At the DD-r2SCAN level, the vacancy–Sc complex (V(O)–Sc(Hf)) in monoclinic hafnium(IV) oxide (P2₁/c, monoclinic) (on the O site with 3 Hf neighbours at a mean 2.08 Å, net spin 1 μB at charge 0 and 0 μB at charge -1, in a metastable form at charge -1) (remark: such values missed their lab check) shows an Eem for electron capture at q = 0 (vertical, if radiative) of 0.52 eV and a vertical optical ionization energy, electron to the conduction band, initial charge state -1 of 2.50 eV.

According to DD-r2SCAN, the Cu–Zn complex (Cuᵢ–Zn(Si)) in Si (elemental silicon) (net spin 2 μB at charge +1 and 1 μB at charge 0) (remark: the spin is unsure; such values missed their lab check) has an Eem for electron capture at q = +1 (vertical, if radiative) of 1.00 eV and an optical ionization energy (vertical) for hole detrapping from charge +1 of 0.15 eV.